At the HSE06 level, ordered Mg₀.₇₅Zn₀.₂₅Ge₂ in R3̄m shows a formation energy of 0.05 eV per atom. According to optPBE-vdW, Fr₂K₂OBr₂ in I4/mmm has a formation energy of -1.69 eV per atom. At the PBEsol level, ordered Mg₀.₂₅Cd₀.₅Hg₀.₂₅Se in Pmm2 shows a formation energy of -0.63 eV per atom. According to optB88-vdW, Na2SrSiO4 in I-42m has a formation energy of -2.72 eV per atom. According to r2SCAN+rVV10, Nb₂SnS₆ in P3̄m1 has a formation energy of -1.01 eV per atom. At the SCAN+rVV10 level, BiSb₃Se₆ in Cm shows a formation energy of -0.26 eV per atom. According to PET-OMAD-S (machine-learned potential), ordered Hg₀.₃₇₅Zn₀.₆₂₅S₀.₆₂₅Se₀.₃₇₅ in P3m1 has a formation energy of -0.52 eV per atom. At the HSE06 level, CaPtIn₅ in P4/mmm (remark: doubtful: it includes the strain energy of another functional's geometry) shows a formation energy of -0.48 eV per atom. At the PBEsol level, ZrAgCu₄ in F4̄3m shows a formation energy of -0.18 eV per atom. At the r2SCAN level, MgTi2Zn in P4mm shows a formation energy of -0.08 eV per atom. According to r2SCAN, LiZrRuBi in F-43m has a formation energy of -0.45 eV per atom. At the r2SCAN+SOC level, Mg₆La₄LiAg in Fmm2 shows a formation energy of -0.11 eV per atom.